DFT results

With LDA, we obtain for ordered Zr$_{0.5}$Hf$_{0.5}$O$_{2}$ in No. 115 an average volume per atom of 10.7 A^3/atom.